Simulation summary

[AM05] HfWMn4 (space group F-43m), +4.5% uniaxial strain along [111] (remark: doubtful: the average over energy may be far from the value at the Fermi level itself, and can even change the other way): near-Fermi-level density of states (DOS, window half-width ≈ 0.2 eV) = 1.637 states/eV per atom
[DFT (PBEsol)] Ag3POTe3 (space group Cm): near-Fermi-level density of states (DOS, window half-width ≈ 0.2 eV) = 0.028 states/eV per atom
[DFT (PBEsol)] Nb-W compound Nb3W5 (space group Im-3m), (001) biaxial strain, ε_∥ = -3.6%, ε_⊥ = 0: near-Fermi-level density of states (DOS, window half-width ≈ 0.2 eV) = 0.435 states/eV per atom, energy difference ΔE with respect to the unstrained lattice = 89.38 meV/atom, ⟨σ_∥⟩ (tension positive) = -26.67 GPa
[HSE06 hybrid DFT] HfRuGe (hafnium ruthenium germanide) (space group P-62m): near-Fermi-level density of states (DOS, window half-width ≈ 0.2 eV) = 0.283 states/eV per atom
[DFT (PBEsol)] Nb-Ni-In compound Nb2Ni2In (space group P4/mbm): near-Fermi-level density of states (DOS, window half-width ≈ 0.2 eV) = 0.867 states/eV per atom
[HSE06 hybrid DFT] NiAgPd2In2 (space group P3m1), -2% biaxial strain in the (11-20) plane: near-Fermi-level density of states (DOS, window half-width ≈ 0.2 eV) = 0.328 states/eV per atom, energy difference ΔE with respect to the unstrained lattice = 8.127 meV/atom, ⟨σ_∥⟩ (tension positive) = -4.652 GPa
[MS-PBEl] hexagonal close-packed ruthenium, under biaxial strain of +0.8% in the (0001) plane: near-Fermi-level density of states (DOS, window half-width ≈ 0.2 eV) = 0.762 states/eV per atom, mean carrier speed at the Fermi energy = 6.963 10⁵ m/s, energy difference ΔE with respect to the unstrained lattice = 3.599 meV/atom, ⟨σ_∥⟩ (tension positive) = 5.528 GPa
[r2SCAN+rVV10] Co2ZrSi2 (cobalt zirconium silicide) (space group I4/mmm), (100) biaxial strain, ε_∥ = +3%, ε_⊥ = 0: near-Fermi-level density of states (DOS, window half-width ≈ 0.2 eV) = 0.481 states/eV per atom
[r2SCAN meta-GGA] BaSrScHfO6 (space group F-43m): near-Fermi-level density of states (DOS, window half-width ≈ 0.2 eV) = 0.675 states/eV per atom, arithmetic mean of the Voigt and Reuss shear moduli = 82.54 GPa, Young's modulus (Voigt–Reuss–Hill average) = 208.4 GPa, elastic constant C11 = 291.1 GPa, elastic constant C12 = 73.92 GPa, elastic constant C44 = 68.62 GPa
[TM] RuCo4Ni5 (space group P3m1): near-Fermi-level density of states (DOS, window half-width ≈ 0.2 eV) = 1.244 states/eV per atom, spin polarization around the Fermi energy = -61.47 %, maximum local spin moment = 1.762 μ_B
[DFT (PBEsol)] Nb-Co compound Nb2Co (space group I4/mcm): near-Fermi-level density of states (DOS, window half-width ≈ 0.2 eV) = 0.881 states/eV per atom
[vdW-DF-C09] InSb (indium antimonide) (space group R-3m): near-Fermi-level density of states (DOS, window half-width ≈ 0.2 eV) = 0.642 states/eV per atom, mean carrier speed at the Fermi energy = 9.747 10⁵ m/s
[DFT-LDA] HfTaW2Ge2 (hafnium tantalum tungsten germanide) (space group P4mm), lattice parameters set to HfTaV2Ge2 values: near-Fermi-level density of states (DOS, window half-width ≈ 0.2 eV) = 0.481 states/eV per atom
[DFT (PBEsol)] ordered Hf0.75Zr0.25Cu (space group P4/mmm): near-Fermi-level density of states (DOS, window half-width ≈ 0.2 eV) = 1.322 states/eV per atom, spin polarization around the Fermi energy = 2.74 %
[DFT (PBEsol)] Cr2TaMoC4 (space group Pmm2), +1.5% uniaxial strain along [010]: near-Fermi-level density of states (DOS, window half-width ≈ 0.2 eV) = 0.473 states/eV per atom, energy difference ΔE with respect to the unstrained lattice = 4.592 meV/atom, σ (uniaxial, tension positive) = 10.53 GPa
[DFT-LDA] RbSbV2O6 (space group I-42m): near-Fermi-level density of states (DOS, window half-width ≈ 0.2 eV) = 0.439 states/eV per atom, spin polarization around the Fermi energy = 0.54 %, maximum local spin moment = 0.274 μ_B
[WC] YHfFe2CGe2 (space group Cm), external pressure of 7.5 GPa: near-Fermi-level density of states (DOS, window half-width ≈ 0.2 eV) = 0.504 states/eV per atom
[r2SCAN meta-GGA] Ta-V-Cr compound Ta5VCr2 (space group I4/mmm), under biaxial strain of +1.5% in the (110) plane: near-Fermi-level density of states (DOS, window half-width ≈ 0.2 eV) = 1.248 states/eV per atom, energy difference ΔE with respect to the unstrained lattice = 4.574 meV/atom, ⟨σ_∥⟩ (tension positive) = 3.456 GPa
[DFT (PBEsol)] W-Mn-Al compound WMn2Al (space group P4/mmm): near-Fermi-level density of states (DOS, window half-width ≈ 0.2 eV) = 1.003 states/eV per atom, mean carrier speed at the Fermi energy = 2.003 10⁵ m/s, maximum local spin moment = 0.419 μ_B, orbital moment m_orb of the most strongly magnetic element = 0.031 μ_B
[BEEF-vdW] Ba-Pt-Ni-Al compound BaPtNiAl5 (space group Imm2): near-Fermi-level density of states (DOS, window half-width ≈ 0.2 eV) = 0.336 states/eV per atom
[DFT (PBEsol)] Cu3AlTe4 (copper aluminum telluride) (space group I-42m), [001] axis strained uniaxially by +1%: near-Fermi-level density of states (DOS, window half-width ≈ 0.2 eV) = 0.582 states/eV per atom, energy difference ΔE with respect to the unstrained lattice = 0.143 meV/atom, σ (uniaxial, tension positive) = 0.233 GPa
[AM05] NbMo3CN3 (space group P3m1), (0001) biaxial strain, ε_∥ = +2.4%, ε_⊥ = 0: near-Fermi-level density of states (DOS, window half-width ≈ 0.2 eV) = 0.368 states/eV per atom
[DFT (PBEsol)] D022-MgAl3 (space group I4/mmm): near-Fermi-level density of states (DOS, window half-width ≈ 0.2 eV) = 0.387 states/eV per atom, mean carrier speed at the Fermi energy = 12.12 10⁵ m/s, arithmetic mean of the Voigt and Reuss shear moduli = 34.58 GPa, Young's modulus (Voigt–Reuss–Hill average) = 88.99 GPa, elastic constant C11 = 108.4 GPa, elastic constant C12 = 52.33 GPa
[SCAN+rVV10] Ti-Mn-Pt compound TiMnPt2 (space group P4/mmm) (remark: doubtful): near-Fermi-level density of states (DOS, window half-width ≈ 0.2 eV) = 0.598 states/eV per atom, mean carrier speed at the Fermi energy = 3.415 10⁵ m/s, spin polarization around the Fermi energy = -87.45 %, maximum local spin moment = 3.529 μ_B
[SCAN] cubic zirconium nitride: near-Fermi-level density of states (DOS, window half-width ≈ 0.2 eV) = 0.320 states/eV per atom, mean carrier speed at the Fermi energy = 10.53 10⁵ m/s
[r2SCAN meta-GGA] Ta3V2CN4 (space group P3m1): near-Fermi-level density of states (DOS, window half-width ≈ 0.2 eV) = 0.336 states/eV per atom
[r2SCAN-L] ScSi2 (space group Cmcm): near-Fermi-level density of states (DOS, window half-width ≈ 0.2 eV) = 0.406 states/eV per atom
[r2SCAN meta-GGA] Ba2FePbO6 (barium iron lead oxide) (space group Fm-3m), external pressure of 3 GPa (remark: not the ground state): near-Fermi-level density of states (DOS, window half-width ≈ 0.2 eV) = 0.123 states/eV per atom, spin polarization around the Fermi energy = 74.13 %, maximum local spin moment = 3.291 μ_B
[DFT (PBEsol)] Ca-Cu-Sn compound CaCu2Sn2 (space group Cmcm): near-Fermi-level density of states (DOS, window half-width ≈ 0.2 eV) = 0.344 states/eV per atom, energy relative to the C2/m phase = 46.97 meV/atom
[HSE06 hybrid DFT] V-Zn-Cd-Pb compound VZnCd2Pb3 (space group C2/m), lattice parameters set to VZnCd2Ga3 values: near-Fermi-level density of states (DOS, window half-width ≈ 0.2 eV) = 0.371 states/eV per atom, spin polarization around the Fermi energy = 29.44 %, maximum local spin moment = 2.301 μ_B
[rev-vdW-DF2] Hf5C4O (space group R-3m): near-Fermi-level density of states (DOS, window half-width ≈ 0.2 eV) = 0.274 states/eV per atom
[r2SCAN meta-GGA] Fe2Pt2Ni3 (space group Cmmm): near-Fermi-level density of states (DOS, window half-width ≈ 0.2 eV) = 0.770 states/eV per atom, spin polarization around the Fermi energy = -63.58 %, maximum local spin moment = 2.983 μ_B